First-principles data

1. F₆RbTa in Fm3̄m, +1% axial strain in the [001] direction: r2SCAN+D3(BJ)-ATM (remark: without LO-TO splitting) top optical phonon 694 cm-1
2. CuIn₂ in Fm3̄m: PET-OMAD-S (machine-learned potential) energy of formation 0.0 eV/atom
3. NbPtRu₂ in C2/m: GGA-PBEsol density of states within about 0.4 eV of the Fermi level 0.730 states/eV per atom
4. NbSi₄VW₂ in Pmm2: HSE density of states within about 0.2 eV of the Fermi level 0.387 states/eV per atom